InGaZnO4 (amorphous, low density, 5.53 g/cm³), Ga atom (bonded to 4 O; 2.51 Å from the defect) at an O vacancy holding two H (charge +2; as one H on metal and a hydroxyl; the missing O was bonded to 1 In and 2 Ga; nearest metals Ga at 1.7 Å, In at 2.2 Å, Ga at 2.5 Å, Zn at 3.0 Å and Ga at 3.5 Å) | r2SCAN (remark: such values missed their lab check; a learned potential made the glass) | ⁷¹Ga quadrupole coupling constant (C_Q): 18.1 MHz | quadrupole asymmetry parameter η: 0.20